Simulation summary

At the PBEsol level, ζ-Fe2N-type tungsten semicarbide shows a magnetization M of 0.00 μ_B/atom. At the HSE06+D3 level, InSm2H2 [I4/mmm] (remark: 4f levels left out) shows a calculated bandgap energy of 0.00 eV.